DFT results

Experimentally, NbC (Fm-3m) has a mean surface energy of 2.35 J/m². Within r2SCAN meta-GGA, the (001) facet of B1 niobium carbide (9.0-Å-thick slab) is found to have a surface energy σ of 1.52 J/m².
A neutral Se-on-W antisite in a sheet of WSe2 (36-atom cell) was studied in HSE03, where its calculated widest DOS gap near the Fermi level E_F equals 0.592 eV and its calculated highest occupied to lowest unoccupied eigenvalue gap equals 0.471 eV.
Within PET-OMAD-S (machine-learned potential), rhombohedral As4Ga7Sb3 (space group No. 146) is found to have an incompressibility of 55 GPa.
The (110) facet of monoclinic CuZr2 (space group No. 12) (6.0-Å-thick slab) was studied in r2SCAN+D3(BJ)-ATM (remark: doubtful: it includes the strain energy of another functional's geometry), where its surface energy σ equals 2.01 J/m².
In experiments on bulk TiS3 (P21/m), the band gap is 1.3 eV. A two-dimensional structure of monoclinic titanium trisulfide (space group No. 11) (2 ML) was studied in DFT (PBEsol), where its calculated band gap equals 0.19 eV.
Within DFT (PBEsol), NaLiCo2O4 (space group C2/m) (remark: doubtful: it includes the strain energy of another functional's geometry) is found to have a ΔE_f of -1.57 eV per atom.
Cl substituting for Se (ClSe) in hexagonal NbS2Se2W (space group No. 187) (dopant: Cl, 25%) was studied in r2SCAN meta-GGA (remark: doubtful), where its DOS within ~0.4 eV of E_F equals 0.206 states/eV per atom.
The (010) facet of monoclinic CaCo4Si4Zr (space group No. 12) (5.7-Å-thick slab) was studied in DFT (PBEsol), where its DOS within ~0.2 eV of E_F equals 0.784 states/eV per atom.
Within DFT (PBE), a neutral vacant In site (VIn) in rhombohedral AlInPSb (space group No. 160) (pure-element reservoirs, 28-atom supercell) is found to have a ΔE_f of 3.55 eV.
Within r2SCAN+SOC, a neutral vacant Ga site (VGa) in B2 GaNi (space group No. 221) (32-atom simulation cell, Ga-rich chemical potentials) is found to have a ΔE_f of 1.28 eV.
A neutral Al-on-In antisite defect (AlIn) in trigonal AlIn2N6Sc3 (space group No. 157) (pure-element reservoirs, 36-atom supercell) was studied in RPBE (remark: doubtful: it includes the strain energy of another functional's geometry), where its ΔE_f equals -2.78 eV.
Na5Cl3I2 (space group C2/m) was studied in PW91, where its calculated band gap equals 3.56 eV.